DFT results

ZnTi(BO3)2 (space group P21/c), Ti vacancy by r2SCAN with HSE06 band edges => N_unpaired (q = +4) 2, N_unpaired (q = +1) 1, N_unpaired (q = 0) 0.00, N_unpaired (q = -3) 1, N_unpaired (q = -4) 0.00
(01-12) LaSb5O12 surface (space group R-3m), outermost layer SbO3, subsurface O, from the bulk band edges by HSE06 hybrid DFT => E_vac − E_CBM 2.92 eV
silver thiophosphate (space group Pmn21) by r2SCAN meta-GGA => formation energy from the elements -0.27 eV atom⁻¹
CsErS2 (space group P63/mmc), Cs vacancy diffusion, ion charge: 1, path: the easiest by r2SCAN+rVV10 on a learned potential's paths => barrier height for migration 0.53 eV
(Fe0.75Rh0.25)2MnAl (space group I4mm), randomly mixed alloy by r2SCAN meta-GGA => formation energy from the elements -0.24 eV atom⁻¹
(001) ordered Hg0.75Cd0.25S surface (space group I-42m), outermost layer half a plane of Hg, subsurface 2 S, from the bulk band edges by r2SCAN+rVV10 => E_vac − E_CBM 5.47 eV
EuPt4In (space group F-43m), (111) surface, ending in half a plane of In over Pt by r2SCAN meta-GGA => E_vac − E_F 3.89 eV
Si2BAs (space group I-42d), (112) surface, ending in BAs over Si, from the bulk band edges by HSE06 hybrid DFT => IP 5.29 eV